Simulation summary

| Compound | Symmetry | System | Functional | Remark | Result | experimental value |
|---|---|---|---|---|---|---|
| LaCr2P2 | I4/mmm | (101) surface, 10.7 Å film | PET-OMat-S (machine-learned potential) | - | surface energy σ 1.38 J m⁻² | - |
| tetragonal LaIr₂Ga₂ | P4/nmm, no. 129 | neutral missing iridium atom (V_Ir) (4-fold site), 30 atoms/cell | PBEsol | - | density of states within about 0.4 eV of the Fermi energy 0.580 states/eV per atom | - |
| tetragonal Y₂Pd₅Si₂ | P4/mmm, no. 123 | substitutional arsenic impurity at the silicon site (As_Si), 1 in every 8 substituted | r2SCAN | - | density of states within about 0.4 eV of the Fermi energy 0.303 states/eV per atom | - |
| tetragonal BaAl₂Ge₂ | I4/mmm, no. 139 | (101) surface plane, 8.1 Å thick film | r2SCAN | - | WF 3.95 eV | - |
| tetragonal Hf₂In₄Ga | P4/mbm, no. 127 | (100) surface plane, 15.0 Å thick film | LDA | - | density of states within about 0.2 eV of the Fermi energy 0.700 states/eV per atom | - |
| Mg₂Rh | - | (110) slab, approximately 11 Å thick, with Al on the outermost Mg sites | PBEsol | - | WF 4.68 eV | - |
| orthorhombic cadmium telluride (CdTe) | Pbca, no. 61 | (010) surface plane, 13.8 Å thick film | PBEsol | - | conduction band minimum below the vacuum level 3.95 eV | CdTe (cubic, F-43m): electron affinity 4.28 eV |
| Hf2TiOs | P4/mmm | - | PBEsol | - | density of states within about 0.4 eV of the Fermi energy 1.130 states/eV per atom | - |
| tetragonal Zn₂SnSiN₄ | I4̄, no. 82 | neutral zinc-on-silicon antisite defect (Zn_Si), relative to the pure elements, supercell of 40 atoms | BLYP+D3 | doubtful: it includes the strain energy of another functional's geometry | formation enthalpy 5.84 eV | - |
| AlSb | F-43m | Li substituting for Al, 1 in 27 | r2SCAN | - | unit-cell parameter a 6.178 Å; mean dopant–neighbour distance over the 4 closest atoms 2.691 Å; volumetric strain based on volume per atom 0.033 % | - |
| orthorhombic Pd₃Te₂ | Ibam, no. 72 | - | HSE12 | - | calculated electronic band gap 0.00 eV | - |
| NaHgBiF6 | P3 | neutral F vacancy (next to 2 Bi, 8 F, 1 Hg and 1 Na), 27-atom cell | r2SCAN | - | net spin magnetic moment per cell 1 μB; highest spin magnetic moment among all atomic sites 0.327 μB | - |
| V7Pd | I4/mmm | - | PBEsol | - | density of states within about 0.4 eV of the Fermi energy 1.030 states/eV per atom | - |
| hexagonal Na₃Ca₃InP₄ | P6₃mc, no. 186 | neutral missing phosphorus atom (V_P) (4-fold site), 44 atoms/cell | r2SCAN | doubtful: the moment doesn't fit the electron count, so bands are partly filled on this k-mesh | net spin magnetic moment per cell 0.778 μB; highest spin magnetic moment among all atomic sites 0.033 μB | - |
| monoclinic Y₂Pt₆Al | C2/m, no. 12 | (001) surface plane, 18.0 Å thick film | r2SCAN+SOC | - | WF 4.69 eV | - |
| tetragonal Mn₃Pd₄Zn | I4/mmm, no. 139 | substitutional gallium impurity at the zinc site (Ga_Zn), 1 in every 4 substituted | PBEsol | - | substitutional energy -0.39 eV | - |
| tetragonal ScZrP₂ | P4/mmm, no. 123 | (110) surface plane, 10.5 Å thick film | HSE12s | doubtful: it includes the strain energy of another functional's geometry | surface energy σ 0.79 J m⁻² | - |
| tetragonal Hf₅Ru₄Ni | P4/mmm, no. 123 | (110) surface plane, 9.0 Å thick film | PBEsol | - | calculated electronic band gap 0.00 eV | - |
| orthorhombic FeZnSnO₄ | Imma, no. 74 | neutral interstitial hydrogen atom (Hᵢ), relative to the pure elements, supercell of 28 atoms | PBEsol | - | formation enthalpy 0.66 eV | - |
| tetragonal TiPd₅Si | P4/mmm, no. 123 | neutral titanium-on-palladium antisite defect (Ti_Pd) (12-fold site), 28 atoms/cell | PBEsol | - | density of states within about 0.4 eV of the Fermi energy 0.472 states/eV per atom | - |
| perovskite InCrO₃ | - | (001) surface plane, 5.2 Å thick film | HSE06 | not the ground state | avg. NN distance rNN 1.959 Å; slab thickness between the outermost nuclei 4.200 Å; minimum nearest-neighbour distance 1.899 Å | - |
| Ti3Zn2Ga | C2/m | Al substituting for Ga, 1 in 6 | PBEsol | - | substitutional energy 0.35 eV | - |
| 2H-tungsten disulfide | P6₃/mmc, no. 194 | neutral missing tungsten atom (V_W), 24-atom supercell, W-rich conditions | rev-vdW-DF2 | - | formation enthalpy 6.22 eV | - |
| perovskite SrIrO₃ | - | - | LDA | - | density of states within about 0.4 eV of the Fermi energy 0.631 states/eV per atom | - |
| hexagonal FrMnBr₃ | P6₃/mmc, no. 194 | (101̄0) surface plane, 13.2 Å thick film | HSE12s | not the ground state | calculated electronic band gap 4.61 eV | - |
| monoclinic HgZn₅S₃Se₃ | Pm, no. 6 | neutral missing selenium atom (V_Se) (site 2 of 3), 24 atoms/cell | HSE06 | - | calculated widest gap in the density of states around EF 1.920 eV; calculated electronic gap between occupied and empty levels 1.920 eV | - |
| rhombohedral Pd₁₆Al₁₅Ir | R3, no. 146 | - | HSE06 | - | density of states within about 0.4 eV of the Fermi energy 0.314 states/eV per atom | - |
| MgAgSn | I4/mmm | (110) surface, 9.0 Å film | LDA | - | calculated electronic band gap 0.00 eV | - |
| BaAu2SnS4 | C2221 | V substituting for Sn, 1 in 4 | PBEsol | - | net spin magnetic moment per cell 1 μB; highest spin magnetic moment among all atomic sites 0.884 μB | - |
| MgAg2SiS4 | I-42m | (100) surface, 11.0 Å film | PBEsol | - | ionisation energy 6.34 eV | - |
| tetragonal Pt₂Ni₄Al₅Ga | I4mm, no. 107 | near configuration | HSE06 | doubtful: it includes the strain energy of another functional's geometry | pair association energy (negative favors association) 0.182 eV | - |
| tetragonal Hg₂ZnSTe₂ | I4̄m2, no. 119 | (100) surface plane, 4.3 Å thick film | HSEsol | doubtful: it includes the strain energy of another functional's geometry | surface energy σ 0.19 J m⁻² | - |